{"compound": "SrPtZn", "space_group": "P6₃/mmc, no. 194", "method": "PBEsol", "G_Hill [GPa]": 27.17, "VRH-averaged elastic modulus E [GPa]": 71.70, "elastic modulus C11 [GPa]": 129.2, "elastic modulus C12 [GPa]": 81.97, "elastic modulus C13 [GPa]": 41.07, "elastic modulus C33 [GPa]": 67.49}
{"compound": "HfNiSi₂", "space_group": "Pmn2₁, no. 31", "method": "PET-OMat-S (machine-learned potential)", "G_Hill [GPa]": 55.03, "VRH-averaged elastic modulus E [GPa]": 146.6, "Poisson's ratio (Hill)": 0.332, "longitudinal acoustic velocity (polycrystalline average) [km s⁻¹]": 5.055, "transverse wave speed c_T in a polycrystalline solid [km s⁻¹]": 2.534, "Debye temperature (elastic) [K]": 349.4}
{"compound": "Y2RuZn", "space_group": "P4/mmm", "method": "MACE-MPA-0 (machine-learned potential)", "G_Hill [GPa]": 34.02, "VRH-averaged elastic modulus E [GPa]": 88.27, "elastic modulus C11 [GPa]": 140.8, "elastic modulus C12 [GPa]": 55.55, "elastic modulus C13 [GPa]": 54.49, "elastic modulus C33 [GPa]": 76.01}
{"compound": "LaYIn2O6", "space_group": "Pmn21", "method": "SevenNet-0 (machine-learned potential)", "G_Hill [GPa]": 52.83, "VRH-averaged elastic modulus E [GPa]": 140.6, "highest Γ-point phonon frequency of the simulation cell [cm-1]": 571.7, "energy relative to the composition-weighted average of LaInO₃ and YInO₃ in their Pnma forms [meV atom⁻¹]": 3.666, "Poisson's ratio (Hill)": 0.331, "longitudinal acoustic velocity (polycrystalline average) [km s⁻¹]": 5.631}
{"compound": "Gd₃YO₄F₄", "space_group": "Cm, no. 8", "method": "PBEsol", "G_Hill [GPa]": 63.46, "VRH-averaged elastic modulus E [GPa]": 165.2, "highest Γ-point phonon frequency of the simulation cell [cm-1]": 547.8, "maximum site-projected spin moment [Bohr magnetons]": 6.862, "energy relative to the composition-weighted average of GdOF and YOF in their R3̄m forms [meV atom⁻¹]": 1.077, "Poisson's ratio (Hill)": 0.301}
{"compound": "In₅AlSb₆", "space_group": "R3, no. 146", "method": "SevenNet-0 (machine-learned potential)", "G_Hill [GPa]": 12.44, "VRH-averaged elastic modulus E [GPa]": 33.69, "elastic modulus C11 [GPa]": 55.79, "elastic modulus C12 [GPa]": 31.52, "elastic modulus C13 [GPa]": 27.74, "elastic modulus C33 [GPa]": 60.33}
{"compound": "Zr₂NbMo₅", "space_group": "C2/m, no. 12", "method": "MACE-MPA-0 (machine-learned potential)", "G_Hill [GPa]": 65.75, "VRH-averaged elastic modulus E [GPa]": 178.1, "Poisson's ratio (Hill)": 0.355, "longitudinal acoustic velocity (polycrystalline average) [km s⁻¹]": 5.693, "transverse wave speed c_T in a polycrystalline solid [km s⁻¹]": 2.701, "Debye temperature (elastic) [K]": 349.2}
{"compound": "HfPdAgAl", "space_group": "F4̄3m, no. 216", "method": "PET-OMAD-S (machine-learned potential)", "G_Hill [GPa]": 27.98, "VRH-averaged elastic modulus E [GPa]": 78.73, "elastic modulus C11 [GPa]": 158.4, "elastic modulus C12 [GPa]": 132.5, "elastic modulus C44 [GPa]": 46.46, "Poisson's ratio (Hill)": 0.407}
{"compound": "Sr₂AlO₄", "space_group": "I4/mmm, no. 139", "method": "HSE06", "G_Hill [GPa]": 61.61, "VRH-averaged elastic modulus E [GPa]": 157.7, "elastic modulus C11 [GPa]": 181.1, "elastic modulus C12 [GPa]": 81.06, "elastic modulus C13 [GPa]": 82.77, "elastic modulus C33 [GPa]": 222.3}
{"compound": "In₆N₂P₃As", "space_group": "P3m1, no. 156", "method": "PBEsol", "G_Hill [GPa]": 29.00, "VRH-averaged elastic modulus E [GPa]": 76.98, "elastic modulus C11 [GPa]": 110.0, "elastic modulus C12 [GPa]": 56.03, "elastic modulus C13 [GPa]": 48.62, "elastic modulus C33 [GPa]": 145.3}
{"compound": "Mg2RuGa", "space_group": "P63/mmc", "method": "MACE-MPA-0 (machine-learned potential)", "G_Hill [GPa]": 39.25, "VRH-averaged elastic modulus E [GPa]": 100.3, "elastic modulus C11 [GPa]": 139.4, "elastic modulus C12 [GPa]": 71.11, "elastic modulus C13 [GPa]": 37.43, "elastic modulus C33 [GPa]": 115.8}
{"compound": "HfZrCS", "space_group": "P6₃mc, no. 186", "method": "PET-MAD-S 1.6 (machine-learned potential)", "G_Hill [GPa]": 114.7, "VRH-averaged elastic modulus E [GPa]": 276.1, "elastic modulus C11 [GPa]": 287.7, "elastic modulus C12 [GPa]": 72.82, "elastic modulus C13 [GPa]": 91.33, "elastic modulus C33 [GPa]": 312.6}
{"compound": "ordered In₀.₅Al₀.₂₅Ga₀.₂₅Te", "space_group": "C2, no. 5", "method": "PBEsol", "G_Hill [GPa]": 7.21, "VRH-averaged elastic modulus E [GPa]": 16.86, "Poisson's ratio (Hill)": 0.169, "longitudinal acoustic velocity (polycrystalline average) [km s⁻¹]": 1.831, "transverse wave speed c_T in a polycrystalline solid [km s⁻¹]": 1.156, "Debye temperature (elastic) [K]": 119.0}
{"compound": "NiAgCu₂", "space_group": "P4mm, no. 99", "method": "EAM (force field)", "G_Hill [GPa]": 29.15, "VRH-averaged elastic modulus E [GPa]": 80.53, "elastic modulus C11 [GPa]": 150.2, "elastic modulus C12 [GPa]": 71.75, "elastic modulus C13 [GPa]": 111.9, "elastic modulus C33 [GPa]": 143.1}
{"compound": "Ag₂MgGeTe₄", "space_group": "I4̄, no. 82", "method": "LDA", "G_Hill [GPa]": 12.92, "VRH-averaged elastic modulus E [GPa]": 35.82, "elastic modulus C11 [GPa]": 62.01, "elastic modulus C12 [GPa]": 48.08, "elastic modulus C13 [GPa]": 46.84, "elastic modulus C33 [GPa]": 63.09}
{"compound": "MgPbSeS", "space_group": "P1, no. 1", "method": "PET-MAD-S 1.6 (machine-learned potential)", "G_Hill [GPa]": 13.45, "VRH-averaged elastic modulus E [GPa]": 35.30, "Poisson's ratio (Hill)": 0.312, "longitudinal acoustic velocity (polycrystalline average) [km s⁻¹]": 3.038, "transverse wave speed c_T in a polycrystalline solid [km s⁻¹]": 1.588, "Debye temperature (elastic) [K]": 177.0}